{"compound": "Zr7As4", "space_group": "P-1, No. 2", "system": "substitutional lead impurity at the arsenic site (site 4 of 4), site fraction 1/16", "method": "DFT-PBEsol", "density of states within about 0.4 eV of the Fermi level [states/eV per atom]": 0.720}
{"compound": "Hf2S", "space_group": "P63/mmc", "method": "DFT (r2SCAN)", "density of states within about 0.4 eV of the Fermi level [states/eV per atom]": 0.427}
{"compound": "TiPt5P", "space_group": "P4/mmm, No. 123", "system": "substitutional zirconium impurity at the titanium site, site fraction 1/4", "method": "r²SCAN+SOC", "density of states within about 0.4 eV of the Fermi level [states/eV per atom]": 0.535}
{"compound": "ordered YIn0.5Ga0.5Al2", "space_group": "P4/mmm, No. 123", "method": "DFT (r2SCAN)", "density of states within about 0.4 eV of the Fermi level [states/eV per atom]": 0.316, "energy of mixing from YGaAl2 and YInAl2 in the P4/mmm structure [meV/atom]": 1.527}
{"compound": "antiperovskite MgCo3C", "space_group": "Pm-3m, No. 221", "system": "substitutional indium impurity at the magnesium site, 25% In substitution", "method": "r²SCAN-L", "density of states within about 0.4 eV of the Fermi level [states/eV per atom]": 0.749, "spin polarisation near the Fermi level [%]": -12.10, "net spin moment of the cell [μB]": 4.256, "largest spin moment on one atom [μB]": 0.407}
{"compound": "YB4", "space_group": "P4/mbm, No. 127", "system": "substitutional lanthanum impurity at the yttrium site, site fraction 1/8", "method": "DFT (r2SCAN)", "density of states within about 0.4 eV of the Fermi level [states/eV per atom]": 0.115}
{"compound": "Nb2WRuO8", "space_group": "Cmmm, No. 65", "method": "vdW-DF3-opt2", "density of states within about 0.4 eV of the Fermi level [states/eV per atom]": 0.317}
{"compound": "ordered Ge0.75Si0.25", "space_group": "R-3, No. 148", "method": "DFT-PBEsol", "density of states within about 0.4 eV of the Fermi level [states/eV per atom]": 0.216}